DFT results

| Formula | Symmetry | Method | Result |
|---|---|---|---|
| SrCu2S2 | Fddd | r²SCAN | mean Bader charge (Sr) 1.50 e; mean Bader charge (Cu) 0.43 e; mean Bader charge (S) -1.18 e |
| orthorhombic NiSc | #63 | r²SCAN | mean Bader charge (Sc) 1.47 e; mean Bader charge (Ni) -1.47 e |
| orthorhombic IrNi5 | #65 | r²SCAN | mean Bader charge (Ni) 0.11 e; mean Bader charge (Ir) -0.53 e |
| hexagonal Zn3PdSc3Ge2 | #189 | r²SCAN | mean Bader charge (Sc) 1.56 e; mean Bader charge (Pd) -1.36 e; mean Bader charge (Zn) -0.07 e; mean Bader charge (Ge) -1.55 e |
| tetragonal AlBe2LiSe4 | #121 | r²SCAN | mean Bader charge (Li) 0.87 e; mean Bader charge (Be) 1.64 e; mean Bader charge (Al) 2.24 e; mean Bader charge (Se) -1.60 e |
| Cs2KSn2Cl7 | I4/mmm | r²SCAN+rVV10 | mean Bader charge (Cs) 0.88 e; mean Bader charge (K) 0.92 e; mean Bader charge (Sn) 1.33 e; mean Bader charge (Cl) -0.76 e |
| Mg2Rh2Al | P4/mbm | r²SCAN | mean Bader charge (Mg) 1.57 e; mean Bader charge (Rh) -2.39 e; mean Bader charge (Al) 1.65 e |
| Ba2SrPt2 | P4/mbm | r²SCAN | mean Bader charge (Ba) 1.14 e; mean Bader charge (Sr) 0.90 e; mean Bader charge (Pt) -1.59 e |
| rhombohedral ZrHgK2I6 | #146 | r²SCAN+rVV10 | mean Bader charge (K) 0.86 e; mean Bader charge (Hg) -0.04 e; mean Bader charge (Zr) 2.04 e; mean Bader charge (I) -0.62 e |
| tetragonal USrNa2S4 | #119 | r²SCAN | mean Bader charge (Na) 0.86 e; mean Bader charge (Sr) 1.51 e; mean Bader charge (U) 2.14 e; mean Bader charge (S) -1.34 e |
| tetragonal Au2PtPd9 | #123 | r²SCAN | mean Bader charge (Pd) 0.06 e; mean Bader charge (Pt) -0.20 e; mean Bader charge (Au) -0.16 e |
| tetragonal RbF2 | #139 | r²SCAN | mean Bader charge (Rb) 0.92 e; mean Bader charge (F) -0.46 e |
| NiAs-type NiPo | - | r²SCAN | mean Bader charge (Ni) -0.05 e; mean Bader charge (Po) 0.05 e |
| tetragonal Fe4VTa5 | #123 | r²SCAN | mean Bader charge (Ta) 0.61 e; mean Bader charge (V) 0.32 e; mean Bader charge (Fe) -0.84 e |
| monoclinic Fe4VGe | #12 | r²SCAN | mean Bader charge (V) 0.89 e; mean Bader charge (Fe) -0.11 e; mean Bader charge (Ge) -0.46 e |
| C6H8Cl4N4Pd | P21/c | r²SCAN+rVV10 | mean Bader charge (Pd) 0.68 e; mean Bader charge (C) 0.34 e; mean Bader charge (N) -0.84 e; mean Bader charge (H) 0.36 e; mean Bader charge (Cl) -0.57 e |
| monoclinic Mn9Nb2Y | #12 | r²SCAN | mean Bader charge (Y) 1.58 e; mean Bader charge (Nb) 0.60 e; mean Bader charge (Mn) -0.31 e |
| Ca3Pd3Cu2 | Cmcm | r²SCAN | mean Bader charge (Ca) 1.37 e; mean Bader charge (Pd) -1.13 e; mean Bader charge (Cu) -0.36 e |
| tetragonal Zn3CoLa4 | #123 | r²SCAN | mean Bader charge (La) 1.12 e; mean Bader charge (Co) -1.23 e; mean Bader charge (Zn) -1.08 e |
| orthorhombic In2Ni | #70 | r²SCAN | mean Bader charge (Ni) -0.46 e; mean Bader charge (In) 0.23 e |
| rhombohedral HgTl8S4 | #166 | r²SCAN+rVV10 | mean Bader charge (Tl) 0.50 e; mean Bader charge (Hg) -0.12 e; mean Bader charge (S) -0.97 e |
| tetragonal SnAg4Ba2Ge3 | #115 | r²SCAN | mean Bader charge (Ba) 1.28 e; mean Bader charge (Ag) -0.37 e; mean Bader charge (Sn) 0.02 e; mean Bader charge (Ge) -0.36 e |
| LiCu3TiS4 | P-43m | r²SCAN | mean Bader charge (Li) 0.90 e; mean Bader charge (Cu) 0.48 e; mean Bader charge (Ti) 1.66 e; mean Bader charge (S) -1.00 e |
| cubic AlCu6Sc | #200 | r²SCAN | mean Bader charge (Sc) 1.50 e; mean Bader charge (Cu) -0.50 e; mean Bader charge (Al) 1.49 e |
| orthorhombic MgP4O11 | #64 | r²SCAN | mean Bader charge (Mg) 1.81 e; mean Bader charge (P) 3.88 e; mean Bader charge (O) -1.58 e |
| Nb4FeGa | P4/mcc | r²SCAN | mean Bader charge (Nb) 0.56 e; mean Bader charge (Fe) -1.17 e; mean Bader charge (Ga) -1.07 e |
| monoclinic RhNb | #10 | r²SCAN | mean Bader charge (Nb) 1.05 e; mean Bader charge (Rh) -1.05 e |
| trigonal ZrHg3Se2Br6 | #164 | r²SCAN+rVV10 | mean Bader charge (Hg) 0.54 e; mean Bader charge (Zr) 2.27 e; mean Bader charge (Se) -0.17 e; mean Bader charge (Br) -0.59 e |
| monoclinic GdK3Br6 | #5 | r²SCAN+rVV10 | mean Bader charge (K) 0.84 e; mean Bader charge (Gd) 2.02 e; mean Bader charge (Br) -0.76 e |
| tetragonal AuPdNiMn | #119 | r²SCAN | mean Bader charge (Mn) 0.95 e; mean Bader charge (Ni) 0.14 e; mean Bader charge (Pd) -0.41 e; mean Bader charge (Au) -0.69 e |
| orthorhombic NiLa2Se | #63 | r²SCAN+rVV10 | mean Bader charge (La) 1.34 e; mean Bader charge (Ni) -1.20 e; mean Bader charge (Se) -1.48 e |
| monoclinic C4H2O4Pb | #14 | r²SCAN+rVV10 | mean Bader charge (Pb) 1.51 e; mean Bader charge (H) 0.13 e; mean Bader charge (C) 0.82 e; mean Bader charge (O) -1.26 e |